DFT results

- LiMgIn (P63/mmc): r²SCAN+rVV10 a-axis plasma frequency 4.77 eV, b-axis plasma frequency 4.75 eV, plasma energy along the c direction 6.22 eV, maximum directional plasma frequency ωp,max 6.22 eV
- ZnAl2SnP4 (zinc aluminum tin phosphide) (I-42m, tetragonal): r2SCAN meta-GGA density ρ 3.49 g cm⁻³, signed distance to the hull of all other phases (positive above) 3 meV atom⁻¹, cohesive energy 3.69 eV/atom
- (22-1)-oriented Hg3Se2Te surface (Cc, monoclinic): r²SCAN+rVV10 specific surface energy 0.33 J/m²
- La2Y2Rh3 intermetallic (C2/m, monoclinic): r2SCAN meta-GGA mean atomic volume 24.7 Å³ per atom
- MgSc2O4 (magnesium scandium oxide) (Fd-3m, cubic): DD-r²SCANH calculated bandgap energy 7.06 eV
- TaCoB2 (tantalum cobalt boride) (Pnma, orthorhombic): DFT (PBEsol) mean atomic volume 9.3 Å³ per atom
- Sn3GeO8 (Immm): r2SCAN meta-GGA density ρ 6.75 g cm⁻³, signed distance to the hull of all other phases (positive above) 34 meV atom⁻¹, cohesive energy 4.81 eV/atom
- Y3PtAl3Ge2 (yttrium platinum aluminum germanide) (P-62m, hexagonal): r2SCAN meta-GGA density ρ 6.42 g cm⁻³, signed distance to the hull of all other phases (positive above) -10 meV atom⁻¹, cohesive energy 5.05 eV/atom, Fermi-level density of states 0.44 per eV per atom
- TaNiP2 (tantalum nickel phosphide) (Pnma, orthorhombic), (011)-oriented surface, treated as non-magnetic: r2SCAN meta-GGA work function 5.29 eV
- Al3O12Sc2Y3 garnet: r²SCAN+rVV10 maximum M2 (longitudinal acoustic mode) 0.11 10⁻¹⁵ s³/kg, max. Brillouin FOM (n⁷p²/ρv) 13.4 10⁻⁹ m² s/kg, orientation-averaged dn/dp 0.32 10⁻³ per GPa, maximum stress-optic coefficient 2.28 per TPa
- La2CoO4 (lanthanum cobalt oxide) (P42/ncm, tetragonal): r2SCAN meta-GGA shear modulus 35 GPa, Young's modulus 97 GPa
- VCrC (vanadium chromium carbide) (P21212, orthorhombic), (112)-oriented surface: r2SCAN meta-GGA specific surface energy 2.88 J/m²
- Ca4CdS5 (calcium cadmium sulfide) (R3m, rhombohedral), (11-20)-oriented surface: r2SCAN meta-GGA specific surface energy 0.53 J/m²
- Zr2N (zirconium nitride) (P42/mnm, tetragonal), (111)-oriented surface: r2SCAN meta-GGA specific surface energy 2.04 J/m²
- Bi4Ga2S9 (bismuth gallium sulfide) (P-3c1, trigonal): HSE06+D3 total magnetic moment per atom 0.00 μ_B/atom
- Sc2ZrN3 (scandium zirconium nitride) (C2/m, monoclinic): r2SCAN meta-GGA energy width ΔE of the transparent range above the lowest plasmon resonance 0.68 eV, bandwidth of hyperbolic dispersion 0.00 eV, C* 57, lightness L* 36, a* (+ red, − green) 52, b* component in CIE L*a*b* color space -24
- MnFe5Al6 intermetallic (P4/mmm, tetragonal), (110)-oriented surface: r2SCAN meta-GGA work function 4.51 eV
- Mn6AlSi (manganese aluminum silicide) (P4/mmm, tetragonal): r²SCAN, for the best-conducting or the mean polarisation (remark: above a zero of ε1 at 0.95 eV that is too damped to count) Epl of the lowest plasmon mode (best-conducting or average polarization) 18.21 eV
- FHHgO (P212121, orthorhombic): r2SCAN meta-GGA E_form -1.14 eV/atom
- CoAl2O4 (Fd-3m): Boltzmann equation in r²SCAN+U (remark: without scattering by spins) ratio of κph along the most conductive direction to that along the least conductive (300 K, Boltzmann equation, r²SCAN+U) 1.00, smallest principal value of the lattice thermal conductivity tensor at 300 K from the Boltzmann transport equation with r²SCAN+U 30.69 W/(m·K), average lattice thermal conductivity at 300 K from the Boltzmann transport equation with r2SCAN+U 30.69 W/(m·K)
- beta-B2O3 (Cmc21): a fit to the RPA's screening (on r²SCAN's bands) inverse screening length 1.57 Å⁻¹
- TiCo3Ga2 intermetallic (P-3m1, trigonal), (10-14)-oriented surface: r2SCAN meta-GGA work function 4.63 eV
- Hf2ZrZnN (hafnium zirconium zinc nitride) (Cmcm, orthorhombic): r2SCAN meta-GGA mean atomic volume 16.5 Å³ per atom
- RbLiMnTe2 (rubidium lithium manganese telluride) (I-4m2, tetragonal): r²SCAN+rVV10 r2SCAN BTE mean free path Λ50 at 50% thermal conductivity accumulation at 300 K 21.4 nm, Γ_4ph/Γ_total of heat-carrying phonons at 300 K (r2SCAN, BTE) 20.2 %
- tetragonal Bi2O9SrTa2: BSE on r²SCAN linear dichroism in O K-edge XAS 1.50 Mb, redshift of the first oxygen K-edge peak from the conduction band onset by the Bethe-Salpeter equation -0.4 eV
- Cu4TeS3 (Pmn21): r2SCAN meta-GGA mean atomic volume 18.9 Å³ per atom
- spinel ZnGa2O4 (Fd-3m), temperature: 300: Boltzmann equation in the hybrid HSE06 orientationally averaged κph at T = 300 K from the BTE with HSE06 force constants 23.43 W/(m·K), phonon thermal conductivity κph in the direction where it is lowest, from the Boltzmann equation with HSE06 at 300 K 23.43 W/(m·K), κph anisotropy ratio (max/min, 300 K, HSE06-BTE) 1.00, average phonon broadening relative to mode frequency at 300 K from the BTE with the HSE06 hybrid functional 1.59 %, fractional contribution of the wave-like channel to κph at T = 300 K (BTE, HSE06 force constants) 3.15 % [expt.: thermal conductivity = 22.1 W/(m K) (spinel, single crystal, 298 K)]
- Fe5Ni intermetallic (P-3m1, trigonal): r2SCAN meta-GGA E_form -0.05 eV/atom
- CaV2O4 (calcium vanadium oxide) (P21/c, monoclinic): r²SCAN+U E_form -2.81 eV/atom
- ordered CdSnAs0.5P1.5 (C2, monoclinic): perturbation theory (r²SCAN) ε_inf specified in the AMSET settings 11.4
- Sc3NiSi3 (scandium nickel silicide) (C2/m, monoclinic): r2SCAN meta-GGA bandwidth of hyperbolic dispersion 0.00 eV, C* 2, lightness L* 73, a* (+ red, − green) -1, b* component in CIE L*a*b* color space 1, minimum ħω_p over polarizations 2.15 eV
- Ge4SiS6 (Cc): HSE06 hybrid DFT calculated direct band gap 2.33 eV